Calculated properties

According to HSE06-D3(BJ)//r2SCAN+rVV10, the reaction O-AlEt2* + H2O2 → O-AlEt(OOH)* + C2H6 (co-reactant's ligand exchange; following O-H* + AlEt3 → O-AlEt2* + C2H6; the grafted Al is bonded to one O and one OH of the surface) on α-cristobalite SiO2(101) with 4.9 single silanols per nm² (1.63 nm² cell) has a lowest unoccupied level of the slab (after the step, with any gaseous product gone, relative to vacuum) of -1.95 eV.

At the ωB97M-V/C-PCM//B3LYP-D4 level, Si–C bond scission in Si(OSiH3)2(OH)–CH3 (low-k SiCOH cluster model) by HF together with H3O⁺ in water (microsolvated by 3 additional H2O, c(preassociated etchant) = 1 mol/L, associative path) (remark: this method missed its lab check) shows a Gibbs energy barrier at 25 °C (largest rise from the reactants or any minimum reached first) of 164.9 kJ/mol and a log10 of the Eyring rate per bond in s⁻¹ (25 °C, 1 mol/L of preassociated etchant) of -16.1.

At the r2SCAN+rVV10 level, Hf_Mo near the a-HfO2/monolayer MoS2 interface (3.0 Å into monolayer MoS2 from interface 2, site bonded to 6 S) (remark: one site in one model) shows a transition level above valence band of monolayer MoS2 (-1/-2) of 0.93 eV.

At the r2SCAN+rVV10 level, Pca21-phase HfO2 with magnesium on 3.12% of its cation sites, 1.56% of its O sites vacant to compensate and a further 1.56% vacant without compensation (fully relaxed, single Hf31MgO62 SQS) (remark: not checked against measurements) shows a Hill bulk modulus of 219 GPa and a Hill shear modulus of 111 GPa.

At the HSE06 on r2SCAN geometries level, zinc monoxide (P6_3mc) (wurtzite phase, under uniaxial compressive stress in the [10-10] direction) (remark: on a coarse k-mesh that may miss the band edges) shows a band gap (at r2SCAN's highest stress) of 2.46 eV.

According to HSE06 hybrid DFT, a complex of Ga-site Mg and a missing P atom (MgGa–VP) in 3C-gallium monophosphide (charge -1, spin 1/2, about Cs symmetry, nucleus: Mg with 3 P at 2.52 to 2.55 Å, part of the defect, 3.28 Å from the atom with the most spin) (remark: the isotropic part lacks core polarization) has an isotropic ²⁵Mg hyperfine coupling a of 1.92 MHz and an axial ²⁵Mg hyperfine coupling b (A∥ = a + 2b) of -0.51 MHz.

At the r2SCAN+rVV10 level, a bilayer of α-In2Se3-type Ga2Te3 (fourfold side down) sliding from AbBcA BaAcB to AbBcA CbBaC stacking (anion positions in capital letters, lowest atomic plane first) (remark: a layer's own planes slip at some shifts, so it may keep its form only by symmetry) shows a lattice constant (fixed at the lone layer's) of 4.093 Å.

At the r2SCAN meta-GGA level, an extra S atom in amorphous Ti35Al15N50 (in one cell, at the highest saddle of the easiest endless path, with nearby atoms Al 2.25, Al 2.33, Ti 2.34, Ti 2.58, Ti 2.79 Å away, without zero-point energy) (remark: not checked against measurements; one hop may have a higher saddle; for H in metallic glasses such barriers are mostly above the measured ones; a learned potential made the glass) shows an activation energy of permeation (per atom, from triplet S2 gas) of 0.94 eV.